DFT results

1. CaIr3Ga2 [P6/mmm]: r2SCAN meta-GGA shear modulus 82.2 GPa, Young's modulus (Y) 213 GPa
2. V3Mn2O8 [#186]: r2SCAN meta-GGA largest site-resolved magnetic moment 3.87 μ_B, μ_0M_s 0.00 T, energy change from FM to the most stable non-FM ordering -23 meV per magnetic atom
3. LiRbS [#129]: HSE06 hybrid DFT theoretical minimum direct band gap 3.91 eV, theoretical band-gap energy (incl. SOC) 3.80 eV
4. Fe5Ge2 [R-3m], (10-17) surface: r2SCAN+rVV10 surface energy per unit area 1.92 J/m^2